First-principles data

Ge•(Si₂Ge) dangling bond near the relaxed Si0.75Ge0.25(001)/SiO2 boundary, 0.9 Å into the Si0.75Ge0.25 from interface 1, total charge 0, reaction: Ge• + HCl → Ge-Cl + H by HISS (remark: one path at one site in one model; the released atom ends up bonded, not free; an end point may not be fully relaxed; the path dips below its start; not checked against measurements) → relative energy of the initial state (zero: separated neutral dangling bond and HCl gas molecule) 1.04 eV
threefold-coordinated Ge atom with one dangling bond and three Ge neighbours, near the interface between GeO2 and Ge(001), 0.9 Å into the Ge from interface 1, total charge 0, reaction: Ge• + HCl → Ge-Cl + H by RPBE (remark: one path at one site in one model; an end point may not be fully relaxed; may include a change elsewhere in the stack; not checked against measurements) → relative energy of the initial state (zero: separated neutral dangling bond and HCl gas molecule) 1.19 eV, apparent activation energy relative to the separated neutral dangling bond and gas-phase HCl 2.87 eV, final-state energy relative to the isolated neutral dangling bond and gas-phase HCl 2.62 eV, asymptotic reaction energy (separated reactants to separated products) 2.42 eV